{"formula": "a Si dangling bond (backed by two N and one O) with added Cl near the interface of Si2N2O on Si(001)", "case": "3.5 Å into the amorphous Si2N2O from interface 1", "xc": "hybrid DFT (HSE06)", "remark": "one site in one model; the site was built around H, so may be tight; a lower structure may be missing; not checked against measurements", "E_b(Cl) at constant q = 0 (vs. free Cl atom, E_b > 0 means bound) [eV]": 3.53, "binding energy E_b with respect to a free Cl atom (E_F at the Si VBM, E_b > 0 if bound) [eV]": 3.53, "binding energy referenced to a single Cl atom in vacuum (Fermi level midway between the Si VBM and CBM, positive for exothermic binding) [eV]": 3.53, "energy required to remove Cl as a free atom with E_F at the bottom of the Si conduction band [eV]": 3.53}
{"formula": "dangling-bond center Ga2In≡As• with added Cl near the interface of Al₂O₃-capped In₀.₅Ga₀.₅As(110)", "case": "0.6 Å into the In0.5Ga0.5As from interface 1, the upper (110) face of In0.5Ga0.5As against Al2O3", "xc": "DFT (r2SCAN)", "remark": "one site in one model; the defect moves or rebonds away from this site; the site was built around H, so may be tight; a lower structure may be missing; the passivant doesn't stay bonded at the defect; not checked against measurements", "E_b(Cl) at constant q = 0 (vs. free Cl atom, E_b > 0 means bound) [eV]": 2.58, "energy cost of removing the bound Cl as a free atom with the Fermi energy at the valence band edge E_v of In₀.₅Ga₀.₅As [eV]": 2.39}